Simulation summary

| Crystal | Symmetry | System | Method | Remark | Result |
|---|---|---|---|---|---|
| the aqueous cleavage of the Sn-O bond of SnF3-OSn(OH)3 (a cluster model of SnO2) by F⁻ | - | 3 further explicit waters, etchant at 1 mol/L, an alternative to the lowest path found, a path on which the metal first binds the new group | r2SCAN-D4/SMD//B3LYP-D4 | this method missed its lab check; the metal has fewer neighbors than in many solids, so may react far more easily than its film; the metal may hold too few waters; ωB97M-V's barriers on metals are below measured ones; forms with a further bridge, which can be much lower, were left out | Δ‡G at 25 °C (greatest increase from the reactants or any preceding local minimum) 91.4 kJ/mol |
| bare InP(110) surface | - | etch step *PH2 + *PH → *P + PH3(g) (PH3 forming from PH2 and a neighbouring PH; once the site has reacted with 3 HCl), 1.47 nm² supercell | r2SCAN+rVV10 | not checked against measurements; a higher saddle may lie on the way; the initial surface may have a lower form; the reference surface relaxed to a lower form; the saddle covers only a later part of the step | barrier height measured from the initial state of the reaction path 0.51 eV |
| Ge–N bond cleavage in GeF3-NH2 (a cluster model of an oxidized germanium nitride surface) by H3PO4 in aqueous solution | - | extra explicit waters: 3, etchant: 1 M, mechanism: associative, path: alternative to the lowest found | ωB97M-V/SMD//B3LYP-D4 | this method missed its lab check; rough, as a constrained structure stands in for a saddle | Δ‡G at 25 °C (greatest increase from the reactants or any preceding local minimum) 90.8 kJ/mol |
| a-In-Ga-O (cation ratio In:Ga = 2:1) | - | O atom (bonded to 1 In and 2 Ga; 3.41 Å from the defect) at interstitial H (charge +1; as a hydroxyl; nearest metals In at 2.6 Å, Ga at 2.6 Å, In at 2.7 Å, In at 2.8 Å and In at 3.5 Å) | LAK on r2SCAN geometries | such values missed their lab check; a learned potential made the glass | ¹⁷O NMR quadrupolar coupling parameter C_Q 4.34 MHz |
| elemental silicon | - | Bi-Au pair (Bi_{Si}–Au_{Si}), charge +1, spin 3/2, about C3v symmetry, nucleus: Si with 4 Si at 2.35 to 2.36 Å, 5.92 Å from the atom with the most spin, mean of 6 alike | DD-PBE0 on HSE06 geometries | the ground state is unsure; the isotropic part lacks core polarization | isotropic hyperfine interaction with the ²⁹Si nucleus -5.30 MHz; ²⁹Si dipolar hyperfine coupling T (A∥ = a_iso + 2T) -1.46 MHz |
| oxygen interstitial near the heterointerface of an amorphous ZrO2 film on amorphous SiO2 | - | interface 1, 0.4 Å into a-ZrO2, charge +2: bonded to 1 O + 1 Zr, charge -2: bonded to 1 Si + 1 Zr | HISS | one site in one model; includes a wider rearrangement of the stack; not converged with the cell's size; the same calculation in HSE06 missed its lab check | thermodynamic transition level ε(+1/0) relative to the valence band maximum of amorphous ZrO2 1.70 eV; thermodynamic transition level ε(0/-2) relative to the valence band maximum of amorphous ZrO2 1.84 eV |
| interstitial O near the interface of SiO2 on 4H-SiC(1-100) | - | 1.8 Å into the 4H-SiC from interface 2, bonded to 1 C + 1 Si at charge +2, bonded to 3 Si at charge -2, Fermi level at the VBM of 4H-SiC, against O2 molecules | r²SCAN | one site in one model; not checked against measurements | E^f (q = +1) -0.64 eV; E^f (q = -2) 4.80 eV |
| hydroxylated anatase TiO2(001) with 4.7 terminal OH/nm² | - | reaction O-H* + O-TiI3* → (O)2TiI2* + HI (later ligand exchange; following O-H* + TiI4 → O-TiI3* + HI; the grafted Ti is bonded to one O and one OH of the surface), 1.28 nm² supercell | transition-state theory on rev-vdW-DF2//r2SCAN+rVV10 | r2SCAN+rVV10 missed its lab check on barriers | log10 of the rate constant in s⁻¹ at 100 °C 8.8; log10 of the rate constant in s⁻¹ at 200 °C 9.5; log10 of the rate constant in s⁻¹ at 300 °C 9.9; log10 of the rate constant in s⁻¹ at 400 °C 10.3 |
| OH-terminated α-cristobalite SiO2(101) bearing 4.9 single Si–OH groups per square nanometer | - | surface O atom (bonded to H and Si, and to Mg of the adsorbate; donating an H bond to O; 0.1 Å below the adsorbate-free surface's top heavy atom) beside intact adsorbed bis(N,N'-diisopropylacetamidinato)magnesium, areal coverage of 0.61 per square nanometer | r2SCAN on r2SCAN+rVV10 geometries | at best metastable, as a reacted form is lower | ground-state partial charge on O from Bader analysis -1.53 e; Bader atomic charge q(O) in the core-hole final state, hole charge counted -0.94 e |
| the reaction HCOOH* → CHOH* + O* on Ru(10-15) precovered with 1.2 dmbd per nm² | - | 1.69 nm² cell, dmbd: 2,3-dimethylbutadiene | r2SCAN+rVV10//rev-vdW-DF2 | the same calculation in rev-vdW-DF2 missed its lab check on clean surfaces' barriers | reverse barrier height, Eb,rev, from products at infinite separation on the surface 1.63 eV |
| gallium mononitride | - | H-Sn pair (H_{i}–Sn_{Ga}), lowest-energy configuration for each charge state | HSE | the pair may not be bound; not checked against measurements | transition level ε(+2/0) measured from the VBM 2.11 eV; pressure dependence of the (+2/0) level above EV, d(ET − EV)/dP -6 meV/GPa; ∂(E_CBM − ε(+2/0))/∂P 44 meV/GPa |
| hafnium zirconate | Pc, No. 7 | La-F pair (La_{Hf}–F_{O}), ordered alloy, lowest-energy configuration for each charge state | DD-r2SCAN | not checked against measurements | transition level ε(-1/-2) measured from the VBM 5.77 eV; pressure dependence of the (-1/-2) level above EV, d(ET − EV)/dP 11 meV/GPa; ∂(E_CBM − ε(-1/-2))/∂P 3 meV/GPa |
| Ir | Fm-3m | cleavage through a sheet of Sc on Ir sites in the (111) plane, 3.91 Sc per nm² or 1 per 4 primitive cells of the plane, neutral cell, cut between atomic planes 2.22 Å apart | PBEsol on rescaled r2SCAN geometries | the same calculation in r2SCAN missed its lab check | change in relaxed ideal work of fracture per Sc atom (energy at the new surface minus that in the bulk, negative if embrittling) -0.35 eV; relative shift of the relaxed separation work from the pure-crystal value -4.1 % |
| layered hexagonal (held flat) Al0.75Sc0.25N with O on 6.25% of the anion sites and compensating vacancies on 2.08% of the cation sites | - | clamped to the wurtzite phase's (0001) plane at +1% biaxial strain, one quasi-random Al35Sc12N45O3 cell | r2SCAN+rVV10 | not checked against measurements | ΔE vs. wurtzite film 219.7 meV per formula unit |
| AlN(0001) with 0.75 F per top-layer Al atom | - | surface Al atom (bonded to F and 3 N; 1.7 Å below the adsorbate-free surface's top heavy atom; one of 3 alike) beside intact adsorbed SiMe3(NMe2), areal coverage of 1.00 per square nanometer | HSE06 ΔSCF on r2SCAN+rVV10 geometries | its lab check passed, but had no case like this; the slab has an unscreened polarization field; the slab's own field lowers the top's lines by roughly 0.55 eV against the substrate's; its calibration, in a metal, may not carry over; a bond of the surface opens | Al 2p3/2 core-level binding energy (CLBE, from the surface's pre-adsorption vacuum level, aligned to one measured peak) 79.61 eV |
| vitreous ZnSnO3 | - | reaction Sn-O + H2O → Sn-OH + H-O of one molecule with one Sn-O bond, one reaction site selected for a low transition state, bond length 2.02 Å, 5 O on the attacked Sn, 1 Zn and 2 Sn on the leaving O, angles to that bond at O of 117° and 141° | rev-vdW-DF2 on r2SCAN+rVV10 geometries | the same calculation in r2SCAN+rVV10 missed its lab check on reaction energies; a learned potential made the glass; other bonds change too; the search is unsure in glasses with a metal; the energy may include a settling of the glass | energy of the product minus that of the free molecule plus the empty glass 0.28 eV |
| single Co adatom on Mo(110) with Ru in a quarter of its top layer | - | - | r2SCAN+rVV10 | not checked against measurements; functionals disagree on its spin; the added element's arrangement is assumed | lowest hopping diffusion barrier 0.583 eV |
| reactant complex of the gas-phase ligand exchange Rh(Me-amd)(CO)2 + AlCl3 → RhCl(CO)2 + Al(Me-amd)Cl2 | - | singlet; Me-amd: N,N'-dimethylacetamidinate | PBE0-D3(BJ)//ωB97X-D3(BJ) | not checked against measurements | ΔH_298 with respect to the isolated reactants -170.6 kJ/mol |
| amorphous phase of In-Ga-Zn-O with 10:1:1 cation stoichiometry | - | O atom (bonded to 4 In; 3.76 Å from the defect) at interstitial H (charge -1; as a hydroxyl; nearest metals In at 2.5 Å, In at 2.7 Å, In at 2.8 Å, Ga at 2.8 Å and Ga at 2.9 Å) | HSE06 on r2SCAN geometries | such values missed their lab check; a learned potential made the glass; it may ionize in a larger cell; metals trap two of the electrons, and in HSE06 such forms are almost never as stable as charge +1 | ¹⁷O NMR quadrupolar coupling parameter C_Q -1.30 MHz |
| InAlP2 (P-4m2) doped with germanium to 3.4×10²⁰ cm⁻³ (3.12% of the indium sites) | - | ordered alloy, neutral dopants in a periodic supercell, undoped r2SCAN lattice parameters, without SOC | TASK on r2SCAN geometries | not checked against measurements | net magnetisation per impurity atom 0.93 Bohr magnetons; magnetisation projected onto the Ge atom 0.19 Bohr magnetons; spin moment on the atoms adjacent to Ge 0.27 Bohr magnetons |
| 4H-carborundum | - | Si-Mg pair (Si_{C}–Mg_{Si}), 4H polytype, charge -1, spin 1/2, on the quasi-cubic site of C and the quasi-cubic site of Si, about C3v symmetry, nucleus: C with 4 Si at 1.92 to 1.95 Å and 1 Mg at 2.41 Å, 4.82 Å from the atom with the most spin | r2SCAN on HSE06 geometries | in a test radical the isotropic part was over 25% off the all-electron value | A_iso(¹³C) 22.6 MHz; ¹³C anisotropic hyperfine parameter b (A∥ = a + 2b) 0.31 MHz |
| antiferrodistortive strontium titanium trioxide | - | Au-on-Ti substitution, charge -2, spin 1/2, about C1 symmetry, nucleus: Ti with 6 O at 1.84 to 2.09 Å, 3.92 Å from the atom with the most spin | PBEsol on HSE06 geometries | hardly checked against measurements for such a metal; this charge is never the stable one; some of the distortion may be the host's own | ⁴⁷Ti isotropic hyperfine coupling constant -6.47 MHz; ⁴⁷Ti anisotropic hyperfine coupling b (A∥ = a + 2b) -1.67 MHz |
| bare TiN(100) | - | ordered monolayer of the phosphonic acid C11H23O3P (R-PO(OH)2 → RPO3H* + ½ H2, R = undec-10-enyl), 3.74 molecules per nm², 1 per cell | optB88-vdW on rev-vdW-DF2 geometries | not checked against measurements; noisy by about 0.05 eV | substrate workfunction (WF) before SAM deposition 3.20 eV |
| CH3CH2CH2CH3 adsorbate on Al/Cu-terminated θ-phase CuAl2(101) | - | - | RPBE//rev-vdW-DF2 | the same calculation in rev-vdW-DF2 missed its lab check | energy of adsorption (negative = exothermic) 0.18 eV; ΔEf [CH4(g)/H2(g) reference] 2.56 eV |